DFT results

| formula | symmetry | functional | result |
|---|---|---|---|
| Ag2P7 | C2/m | r2SCAN meta-GGA | closest P–P contact distance 2.17 Å; Ag–P nearest-neighbor distance 2.46 Å |
| LaYAu | #38 | r2SCAN meta-GGA | interband part of Im ε(ω) at a photon energy of 0.5 eV 59; interband part of Im ε(ω) at a photon energy of 0.75 eV 39; interband part of Im ε(ω) at a photon energy of 1 eV 32; interband part of Im ε(ω) at a photon energy of 1.25 eV 33; interband part of Im ε(ω) at a photon energy of 1.5 eV 26; interband part of Im ε(ω) at a photon energy of 2 eV 18 |